Crystal	Symmetry	Method	Volume [Å³ per atom]
MoFeB8	C2/m	MACE-MPA-0 (machine-learned potential)	7.9
ScYAlN3	Imm2	DFT-PBEsol	11.4